Simulation summary

Q: What does the RPA on formation and cohesion (on r2SCAN's orbitals) give for ordered Hf1.5Zr1.5Os in P4/mmm (remark: from hcp Zr)?
A: The formation energy by the RPA is -0.32 eV per atom.

Task: estimate the the RPA on formation and cohesion (on r2SCAN's orbitals) result for cubic ZrN (remark: from hcp Zr).
Answer: formation energy by the RPA -1.85 eV per atom
Experiment gives it a formation enthalpy of -1.893 eV/atom (fcc metal lattice, 298 K).